First-principles data

Calculations on HfNb2CN2 (P3m1) (+2.25% shear strain between [1-100] and [0001]) with r²SCAN yield a mean nearest-neighbor separation of 2.204 angstrom, a shortest bond length from C to its first coordination sphere of 2.210 angstrom and a largest C–ligand distance in the first coordination shell of 2.263 angstrom.
Calculations on NbW₃ (P4/mmm, no. 123) (under +1.5% shear between [100] and [001]) with PBEsol yield a mean nearest-neighbor separation of 2.731 angstrom, a shortest bond length from W to its first coordination sphere of 2.731 angstrom and a largest W–ligand distance in the first coordination shell of 2.770 angstrom.
With PBEsol, we obtain for ordered Ga₀.₈₇₅Al₀.₁₂₅P₀.₂₅As₀.₇₅ (R3, no. 146) (+2.4% equibiaxial strain in (0001), other strain components zero) a mean nearest-neighbor separation of 2.417 angstrom, a shortest bond length from As to its first coordination sphere of 2.440 angstrom and a largest As–ligand distance in the first coordination shell of 2.556 angstrom.
With LDA, we obtain for an atomically thin sheet of Nb₂CS₂ (ε = +3% along the shortest lattice translation, zero transverse strain) a mean nearest-neighbor separation of 2.310 angstrom, a vertical distance between the top and bottom atoms of 5.552 angstrom, a shortest bond length from S to its first coordination sphere of 2.473 angstrom and a largest S–ligand distance in the first coordination shell of 2.484 angstrom.
Calculations on an atomically thin sheet of VNbS₄ (biaxial strain ε∥ = +4%) with LDA yield a mean nearest-neighbor separation of 2.385 angstrom, a vertical distance between the top and bottom atoms of 2.990 angstrom, a shortest bond length from V to its first coordination sphere of 2.365 angstrom and a largest V–ligand distance in the first coordination shell of 2.382 angstrom.
With PBE, we obtain for Co4Ge7Si (C2) (+1.5% uniaxial strain along [100], other dimensions held) a mean nearest-neighbor separation of 2.452 angstrom, a shortest bond length from Si to its first coordination sphere of 2.432 angstrom and a largest Si–ligand distance in the first coordination shell of 2.432 angstrom.
With PBE, we obtain for Pt₄Pd₂Si₃ (Amm2, no. 38) (under +3.38% shear between [010] and [100]) a mean nearest-neighbor separation of 2.450 angstrom, a shortest bond length from Si to its first coordination sphere of 2.392 angstrom and a largest Si–ligand distance in the first coordination shell of 2.928 angstrom.
Calculations on La₂AuZn (P4/mmm, no. 123) (+2.4% equibiaxial strain in (001), other strain components zero) with PBE yield a mean nearest-neighbor separation of 3.320 angstrom, a shortest bond length from Zn to its first coordination sphere of 3.325 angstrom and a largest Zn–ligand distance in the first coordination shell of 3.325 angstrom.
Calculations on La₂FeCoSi₂ (P4̄m2, no. 115) (-2.25% equibiaxial strain in (001), other strain components zero) with PBEsol yield a mean nearest-neighbor separation of 2.505 angstrom, a shortest bond length from Fe to its first coordination sphere of 2.264 angstrom and a largest Fe–ligand distance in the first coordination shell of 2.264 angstrom.
Calculations on MgPd₆Au (P4/mmm, no. 123) (+4.5% equibiaxial strain in (110), other strain components zero) with PBEsol yield a mean nearest-neighbor separation of 2.764 angstrom, a shortest bond length from Pd to its first coordination sphere of 2.764 angstrom and a largest Pd–ligand distance in the first coordination shell of 2.888 angstrom.
Calculations on TiSiO4 (P63mc) (on the lattice of SnSiO4) with r²SCAN yield a mean nearest-neighbor separation of 1.691 angstrom and an average Ti-site bond length (4 nearest neighbors) of 1.851 angstrom.
With PBE, we obtain for an atomically thin sheet of VS₂ (vanadium disulfide) (at the lattice parameters of TaS₂) a mean nearest-neighbor separation of 2.419 angstrom, a vertical distance between the top and bottom atoms of 2.917 angstrom and an average V-site bond length (6 nearest neighbors) of 2.419 angstrom.